Computed values

According to rev-vdW-DF2, HCN on Al/Co-terminated CoAl(110) with 3.3 preadsorbed AlCl per nm² (lateral cell area: 0.91 nm²) (remark: this method missed its lab check on clean surfaces) has a chemisorption or physisorption energy (negative if bound) of -2.54 eV and a ΔE_ads relative to the clean surface (positive = weaker adsorption) of -0.25 eV.
According to HISS, a Si dangling bond (backed by three Si, a centre of the Pb family) with added H near the interface of HfO₂ on SiO₂ on Si(110) (at a depth of 0.6 Å in Si, measured from interface 4 between its lower (110) face and SiO₂) (remark: one site in one model; shallow levels aren't counted; a lower structure may be missing) has a defect charge stable across the Si bandgap of 0.00 e.
According to ωB97X-D3(BJ), an intermediate of the gas-phase reaction RuCp2 + Si(NH2)4 → Ru(NH2)Cp + Si(NH2)3(cyclo[CHCHCHCHCH]) (singlet, with both the old and the new bonds; second reactant: a molecular model of an amino group; surface modeled: silicon nitride) has a net charge of the first reactant fragment from Hirshfeld population analysis of 0.07 e.
At the HSE06 hybrid DFT level, the B(C)-Hᵢ associate in 3C-carborundum (F4̄3m, cubic) (3C polytype, charge +1, spin 1/2, about C2v symmetry, nucleus: Si with 3 C at 1.87 to 1.88 Å and 1 B at 2.01 Å, 2.01 Å from the atom with the most spin, mean of 2 alike) (remark: probably depends on the cell's size; the isotropic part lacks core polarization) shows a ²⁹Si A-tensor principal component of least magnitude of -13.7 MHz, an intermediate-magnitude principal value of the ²⁹Si hyperfine tensor of 20.4 MHz and a ²⁹Si HF tensor principal value Aii (largest in magnitude) of 21.6 MHz.
At the DD-PBE0 level, interstitial H in amorphous In-Mg oxide (In:Mg = 5:1) (remark: a learned potential made the glass; not checked against measurements; in r2SCAN it would probably ionise first at some sites) shows a standard deviation of the minimum single-jump activation energy across sites (H hopping among metals, charge -1) of 0.46 eV.
According to PBEsol on r2SCAN+rVV10 geometries, perovskite BaTiO3 with 1 Y for Ti and 1 F for O in 8 formula units (lowest arrangement found, stress-free, space group P1, pseudocubic axes a ≤ b ≤ c) (remark: not checked against measurements) has a mean fluorine dynamical effective charge along the b axis of -2.48 e and an average c-axis Born charge of fluorine of -1.32 e.
According to r2SCAN molecular dynamics, one impact of a neutral 5 eV Cl atom on a-SiO₂ with 1.4 free OH/nm² (incidence: normal, impact parameters: 0.34 Å (O, 0.6 Å deep) and 1.46 Å (Si, 1.2 Å deep), slab temperature: 0 K, depth origin: topmost host atom, positive downward) (remark: one trajectory, not a mean; a learned potential made the glass) has a depth coordinate of the projectile at time 1.3 fs of -2.69 Å, a depth coordinate of the projectile at time 13.3 fs of -2.05 Å, a depth coordinate of the projectile at time 25.3 fs of -1.42 Å, a depth coordinate of the projectile at time 35.8 fs of -0.96 Å, a depth coordinate of the projectile at time 41.8 fs of -0.78 Å and a depth coordinate of the projectile at time 71.8 fs of -0.31 Å.
At the G0W0@ωB97X-D3(BJ)//ωB97X-D3(BJ) level, gaseous NiF(dmap) (name: (1-dimethylamino-2-propoxo)fluoronickel) (remark: not checked against measurements) shows an electron binding energy of occupied level 19, numbered downward from the highest with degenerate levels taken together of 13.6 eV, an electron binding energy of occupied level 20, numbered downward from the highest with degenerate levels taken together of 13.6 eV, an electron binding energy of occupied level 21, numbered downward from the highest with degenerate levels taken together of 13.7 eV, an electron binding energy of occupied level 22, numbered downward from the highest with degenerate levels taken together of 13.9 eV, an electron binding energy of occupied level 23, numbered downward from the highest with degenerate levels taken together of 14.0 eV and an electron binding energy of occupied level 24, numbered downward from the highest with degenerate levels taken together of 14.0 eV.
According to r2SCAN+rVV10, Ga-doped m-ZrO₂ (P21/c), 6.25 cat% Ga, with 1.56% compensating O vacancies (coherent with the (111) plane of the polar phase at +2% biaxial strain, in its own most stable orientation, one SQS supercell (Zr₃₀Ga₂O₆₃)) has an average bond length of Ga of 1.993 Å and an average bond length of Zr of 2.134 Å.
At the r2SCAN+rVV10 level, initially bare In0.5Ga0.5As(110), after adsorbing 12.3 Cl per nm² (1.46 nm² cell) (remark: a rebuilt layer, which a real surface needn't reach; the alloy is an ordered stand-in) shows a Q_Bader (mean) of added Cl bound to 1 In of -0.60 e and a mean Cl-In bond distance for added Cl coordinated to 1 In of 2.385 Å.
At the r2SCAN + defect scattering theory level, N at a vacancy of Ni near Ni on Al's site in Al₃Ni₂ (P3̄m1, trigonal) (replacing one 1a Al atom) (remark: not checked against measurements) shows an isotropic average of the dilute-limit defect resistivity per at.% of 37.0 μΩ cm per at.%, an a-axis residual resistivity per atomic percent in the dilute limit of 31.1 μΩ cm per at.% and an out-of-plane (c-axis) residual resistivity per at.%, dilute limit of 48.8 μΩ cm per at.%.
At the G0W0@ωB97X-D3(BJ)//ωB97X-D3(BJ) level, gaseous In(NMe2)2 (name: bis(dimethylamido)indium) (remark: not checked against measurements) shows an electron binding energy of occupied level 7, numbered downward from the highest with degenerate levels taken together of 12.4 eV, an electron binding energy of occupied level 8, numbered downward from the highest with degenerate levels taken together of 12.8 eV, an electron binding energy of occupied level 9, numbered downward from the highest with degenerate levels taken together of 13.5 eV, an electron binding energy of occupied level 10, numbered downward from the highest with degenerate levels taken together of 14.6 eV, an electron binding energy of occupied level 11, numbered downward from the highest with degenerate levels taken together of 15.1 eV and an electron binding energy of occupied level 12, numbered downward from the highest with degenerate levels taken together of 15.3 eV.
At the harmonic transition-state theory on rev-vdW-DF2 level, the reaction Ni(iPr-amd)2* → Ni(iPr-amd)* + iPr-amd* on Al/Ni-terminated NiAl(110) precovered with 12.2 Al per nm² (1.64 nm² cell, iPr-amd: N,N'-diisopropylacetamidinate) (remark: this method missed its lab check on clean surfaces' barriers; the surface itself rearranges; the saddle has no imaginary mode on a rigid slab; may be too fast, as any rise to the separated fragments isn't counted) shows a base-10 logarithm of the forward reaction rate constant in s⁻¹ at 200 °C of 10.1, a base-10 logarithm of the forward reaction rate constant in s⁻¹ at 300 °C of 10.5 and a base-10 logarithm of the forward reaction rate constant in s⁻¹ at 400 °C of 10.8.
At the r2SCAN+rVV10 with HSE06 band edges + a hydrogenic model with r2SCAN's band mass level, the Al(Pb) defect in B1 lead monosulfide (remark: spin-orbit coupling matters here, and is left out; this method missed its lab check) shows a (+1/0) charge transition level above the VBM of 0.80 eV and a (+1/0) charge transition level below the CBM of 0.00 eV.
At the r2SCAN on HSE06 geometries level, the Ge(Si)-Mg(Si) associate in beta-trisilicon tetranitride (P6₃/m, hexagonal) (charge -1, spin 1/2, about Cs symmetry, nucleus: Si with 4 N at 1.65 to 1.77 Å, 3.48 Å from the atom with the most spin, mean of 2 alike) shows a ∫(ρ↑ − ρ↓) dV over the atom's Voronoi cell of 0.000 electrons.
According to LDA on r2SCAN+rVV10 geometries, a free-standing (001) film of 6 cation layers cut from polar orthorhombic (Pca21) ZrO2 (polar axis c, 1×2 cell, with 2 × (OH⁻ added on the positive face and H⁺ added on the negative face), doped with 2 La for Zr and 1 O vacancy per 53 Å² cell, dopants in the outermost cation layer at the polarization's negative face) (remark: not checked against measurements; sensitive to the arrangement of H) has a ΔE_vac(doped) − ΔE_vac(undoped) with ΔE_vac taken as positive minus negative polar face of 0.44 eV.